r²SCAN+rVV10 run on tetragonal MgCuLiSiSe4 [I-4] finished: E_f = -0.87 eV per atom
DFT-r2SCAN run on monoclinic Mg2Si2AsP3 [C2] finished: E_f = -0.50 eV per atom
DFT-r2SCAN run on CrGaB [Cmcm] finished: E_f = -0.14 eV per atom
DFT-r2SCAN run on rhombohedral Hf2Sc3N [R-3m] finished: E_f = -0.71 eV per atom
DFT-r2SCAN run on monoclinic TcAg18OI4F16 [P2/m] finished: E_f = -1.03 eV per atom
DFT-r2SCAN run on triclinic Al7MnAg16SiB7O32 [P1] finished: E_f = -1.83 eV per atom
vdW-DF3-opt2 run on tungstenite (WS2) [P6_3/mmc] finished: E_f = -0.90 eV per atom; vs experiment: formation enthalpy = -259.4 kJ/mol (C7, 298.15 K)
DFT-r2SCAN run on Li10Mg9Ta4O24 [P1] finished: E_f = -2.84 eV per atom
DFT-r2SCAN run on monoclinic Zr6C2N [C2/m] finished: E_f = -0.92 eV per atom
DFT-r2SCAN run on orthorhombic ZnMnGe [Amm2] finished: E_f = 0.00 eV per atom
r²SCAN+U run on rhombohedral Bi7Ba7O18 [R-3] finished: E_f = -2.12 eV per atom
DFT-r2SCAN run on NbPt2Zn [I4/mmm] finished: E_f = -0.59 eV per atom